Computed values

We ran rev-vdW-DF2//r2SCAN+rVV10 on the etch step (*Si)SiCl3 → *SiCl + SiCl2(g) (SiCl2 leaving; once the site has reacted with 2 HCl) on Si₀.₅Ge₀.₅(100)-(2×1) slab with every dimer atom bonded to a single Cl (1.22 nm² supercell) (remark: r2SCAN+rVV10 missed its lab check on desorption; includes the strain of a crowded layer; one random arrangement of the alloy) and found that its ΔEr for forming the separated products is 1.12 eV and its ΔE_des of the gaseous product is 0.31 eV.
We ran rev-vdW-DF2 on the reaction chain-C6* → CCCCC* + C* on Al-terminated θ-CuAl2(001) (chain-C6: a chain of bare carbon atoms) (remark: not checked against measurements; the surface itself rearranges) and found that its surface reaction energy ΔE, each adsorbate in its own cell is -0.01 eV.
When the reaction Zr(CH3)(Cp)* → Zr(Cp)* + CH3* on Si-terminated ZrSi2(021) (axes c < a < b) is calculated with optB88-vdW//rev-vdW-DF2 (remark: this method puts whole depositions too far uphill), the surface reaction energy ΔE, each adsorbate in its own cell is -1.11 eV.
When cleavage of hydrogen from surface-bound CH₂CH, with C₂H₂ and H both staying adsorbed, on TaSi₂(10-12) terminated by silicon is calculated with rev-vdW-DF2 (remark: not checked against measurements), the surface reaction energy ΔE, each adsorbate in its own cell is -0.04 eV.
When the reaction B-C + HF → B-F + H-C of one molecule with one B-C bond in amorphous SiBCN containing 8 atomic percent hydrogen (modeled as Si₂₈B₂₄N₅₄C₈H₁₀) (for one typical 1.78 Å bond joining the target B (neighbors: 3 N, 1 C) to the leaving C (neighbors: 3 B, 1 Si, angles to this bond 81°, 94° and 122°)) is calculated with r2SCAN+rVV10 (remark: this method missed its lab check on reaction energies; the glass is a bond-switching model; this glass's gap and easiest reactions may be those of defects; the molecule splits at another bond first), the overall reaction energy from the free gas molecule and guest-free glass to the product (negative if downhill) is -0.15 eV.
We ran optB88-vdW//r2SCAN+rVV10 on the reaction O-H* + Hf(NMe2)4 → O-Hf(NMe2)3* + HNMe2 (Hf(NMe2)4 = tetrakis(dimethylamido)hafnium) at a full inhibitor layer of trimethoxy(propyl)silane (bound by Si(nPr)(OMe)3 + H* → SiC5H13O2* + CH4O; 1.8 per nm²), less one molecule per cell, on H/O/TiN(111) with a full O layer on the next-layer N sites and an H:O ratio of 1:3, H sitting on O (surface cell area 1.62 nm²) (remark: not checked against measurements) and found that its reaction energy to the adsorbed products, relative to the separated reactants is -2.37 eV.
When the reaction Al(N(CH3)2)Cl* → Al(N(CH3)2)* + Cl* on Al-terminated Al3Ta(110) is calculated with r2SCAN+rVV10//rev-vdW-DF2 (remark: this method puts whole depositions too far uphill), the surface reaction energy ΔE, each adsorbate in its own cell is 0.90 eV.
When the reaction Al(CH3CH(CH2)CH3)3* + Ti(N(CH3)2)2Cl2* → Al(CH3CH(CH2)CH3)3Cl* + Ti(N(CH3)2)2Cl* on Al-terminated γ-TiAl(110) is calculated with RPBE//rev-vdW-DF2 (remark: this method puts whole depositions too far uphill), the surface reaction energy ΔE, each adsorbate in its own cell is -0.36 eV.